[DFT (r2SCAN)] Mg6RhO8 (Fm-3m): ΔE_f = -2.54 eV atom⁻¹
[DFT (r2SCAN)] Ta2PdSe (#12): calculated energy gap = 0.00 eV
[r2SCAN+rVV10] BeAlReO6 (P-421m): shear modulus = 32.7 GPa, modulus of elasticity = 83.5 GPa
[DFT (PBE)] Ba2CaBr6 (#225): volume = 33.7 Å³ per atom
[PBEsol+DMFT at 600 K] double perovskite Tb2NiMnO6 (remark: 4f levels left out): magnetic-ion share of the DOS at whichever edge of that gap has the smaller share = 42 %
[r2SCAN+rVV10] Cs2PdI5Br (#42): ΔE_f = -0.97 eV atom⁻¹
[r2SCAN+rVV10] KNa3TeO5 (#12): shear modulus = 24 GPa, modulus of elasticity = 63 GPa
[r2SCAN+rVV10] ZrTiI4 (Pmn21): magnetization M = 0.00 Bohr magnetons per atom